DFT results

| Formula | Symmetry | Theory | Theoretical energy band gap [eV] |
|---|---|---|---|
| Ba3LaO4 | C2/m | AM05 | 0.0 |